Calculated properties

Q: What does r2SCAN+U+rVV10 give for CoB2O3F2 [Cmc21]?
A: The volume per atom is 9.6 Å^3/atom.

Q: What does DFT-r2SCAN give for CdLuKF6 [#174]?
A: The E_form is -3.45 eV atom⁻¹.